Computed values

With r2SCAN+rVV10, we obtain for calciotantite (CaTa4O11) a ρ of 7.63 g/cm³, an energy above the convex hull of competing phases of -7 meV per atom and a cohesion energy of 7.44 eV per atom. When CaTa4O11 (P6322) is measured, the density is 7.58 g/cm³ (directly measured density).